DFT results

NiSi (Pnma), added Cr atom, having taken the site of one Ni, which it pushed off / PBEsol on r²SCAN geometries / magnetic moment on the Cr atom: 0.38 Bohr magnetons
TiAlN2 (No. 141), diffusion of interstitial chromium, chemically ordered alloy / PBEsol on r²SCAN geometries / transition-state chromium magnetic moment: 0 Bohr magnetons
Ta2C (No. 164), Cr_{Ta} / RPBE on r²SCAN geometries / magnetic moment on the Cr atom: 1.18 Bohr magnetons
RuSi (Pm-3m), Cr migration by the interstitial mechanism / r²SCAN / magnetic moment of Cr in the lowest-energy state: 2.78 Bohr magnetons / ground-state relaxation volume: 25.6 Å^3 / closest Cr-Ru contact in the lowest-energy structure: 2.60 angstrom / closest Cr-Si contact in the lowest-energy structure: 2.63 angstrom